Computed values

crystal, space group, functional, D_calc [g/cm³], energy of cohesion [eV/atom]
AuSbI₃Br, P2₁, DFT-r2SCAN, 5.28, 2.16